{"compound": "AgHg2GaTe4", "space_group": "I-42m", "system": "Cu substituting for Hg, 1 in 8", "method": "GGA-PBEsol", "substitution energy E_sub [eV]": 0.4}
{"compound": "SrAg7Zn5", "space_group": "C2", "system": "Cd atom occupying a Zn lattice site (next to 6 Ag and 4 Zn), 1 in 10", "method": "r²SCAN", "substitution energy E_sub [eV]": 0.0}
{"compound": "EuAgSeF", "system": "thin film exposing the (101) face, about 11 Å thick, with S for the outermost Se", "method": "HSE12s", "highest spin moment of any atom [μB]": 6.901}
{"compound": "Sc10FeRu", "space_group": "P-1", "method": "r²SCAN", "polycrystalline transverse sound velocity [km/s]": 3.085, "Debye temperature from elastic constants [K]": 365.1}
{"compound": "Ir3Sn4", "system": "thin film exposing the (10-11) face, about 7 Å thick, with Si for the outermost Sn", "method": "GGA-PBEsol", "average nearest-neighbor distance [Å]": 2.499, "vertical distance between the top and bottom atoms [Å]": 4.777, "substituent–host NN distance in the slab [Å]": 2.428}
{"compound": "ordered In0.8Al0.2P0.4Sb0.6", "space_group": "C2", "system": "(100) face, 4.9 Å film", "method": "HSE", "remark": "doubtful: the run may have ended in a false, metastable or unconverged electronic or spin state", "E_vac − E_VBM [eV]": 4.7}
{"compound": "Tl2Hg3Se4", "space_group": "C2/c", "system": "In atom occupying a Tl lattice site, 1 in 8", "method": "r²SCAN+D3(BJ)+SOC", "remark": "doubtful: it includes the strain energy of another functional's geometry", "substitution energy E_sub [eV]": 0.1}
{"compound": "Ca3La2", "space_group": "R-3m", "system": "neutral H interstitial, 35-atom cell", "method": "DFT-LDA", "near-Fermi-level density of states (DOS, window half-width ≈ 0.4 eV) [states/eV per atom]": 1.305}
{"compound": "La5PAs4", "space_group": "Immm", "system": "(100) surface, 6.5 Å film", "method": "GGA-PBEsol", "surface energy σ [J/m2]": 1.3}
{"compound": "LaY4Ag", "space_group": "P4/mmm", "system": "Cd substituting for Ag, 1 in 4", "method": "rev-vdW-DF2", "near-Fermi-level density of states (DOS, window half-width ≈ 0.4 eV) [states/eV per atom]": 1.496}
{"compound": "Ag8Cu", "system": "(001) film, about 11 Å thick ({311} on the underlying cubic axes), with Hg for the outermost Ag", "method": "MS-B86bl", "remark": "doubtful", "WF [eV]": 4.2}
{"compound": "RuFeCoGa", "space_group": "F-43m", "method": "optPBE-vdW", "C44 [GPa]": 111.7, "highest spin moment of any atom [μB]": 2.761, "isotropic Poisson ratio (VRH)": 0.324}